Simulation summary

α-cristobalite SiO$_{2}$ cut along the (101) plane and hydroxylated to 4.9 Q³ Si–OH groups per nm², etch step (*O)2SiF2 + CHF3(g) → (*O)SiF3 + *OCHF2 (CHF3 breaking the Si-O back bond; once the site has reacted with 1 HF), simulation cell of 1.63 nm²
functional: transition-state theory on RPBE//r²SCAN+rVV10
remark: r2SCAN+rVV10 missed its lab check on barriers
log10 reaction rate (s⁻¹ per free site, from gas, 1 Torr, 25 °C): -46.3
log10 reaction rate (s⁻¹ per free site, from gas, 1 Torr, 250 °C): -25.8
log10 reaction rate (s⁻¹ per free site, from gas, 1 Torr, 600 °C): -14.7

Si(100)-(2×1), with one F on each dimer atom, etch step (*Si)2(*SiF)Si• + HCl(g) → (*Si)2(*SiF)SiCl + H(g) (the dangling bond taking Cl from HCl), 1.18 nm² cell
functional: transition-state theory on r²SCAN+rVV10
remark: this method missed its lab check on barriers; semilocal DFT tends to lower or remove radicals' barriers
log10 reaction rate (s⁻¹ per free site, from gas, 1 Torr, 25 °C): -4.3
log10 reaction rate (s⁻¹ per free site, from gas, 1 Torr, 250 °C): -0.7
log10 reaction rate (s⁻¹ per free site, from gas, 1 Torr, 600 °C): 1.5
log10 k (k in s⁻¹, reaction from the adsorbed state, 25 °C): 0.7
log10 k (k in s⁻¹, reaction from the adsorbed state, 250 °C): 6.2
log10 k (k in s⁻¹, reaction from the adsorbed state, 600 °C): 9.2

H-precovered Si$_{0.5}$Ge$_{0.5}$(001)-(2×1), reaction site excepted, reaction Si2H6(g) → SiH3* + SiH3* (dissociative adsorption) at the two atoms of one dimer (bare Si and bare Si), A = 2.46 nm² per surface cell
functional: transition-state theory on HSE06-D3(BJ)//r²SCAN+rVV10
remark: r2SCAN+rVV10 missed its lab check on barriers; one random arrangement of the alloy
base-10 logarithm of the per-site rate (s⁻¹, per free site) of barrier crossing from the gas at 1 Torr and 400 °C: 2.8
base-10 logarithm of the per-site rate (s⁻¹, per free site) of barrier crossing from the gas at 1 Torr and 600 °C: 2.6
base-10 logarithm of the per-site rate (s⁻¹, per free site) of barrier crossing from the gas at 1 Torr and 800 °C: 2.5
base-10 logarithm of the per-site rate (s⁻¹, per free site) of barrier crossing from the gas at 1 Torr and 1000 °C: 2.5
log10 of the surface reaction rate constant in s⁻¹, starting from the adsorbed state, at 400 °C: 9.0
log10 of the surface reaction rate constant in s⁻¹, starting from the adsorbed state, at 600 °C: 9.7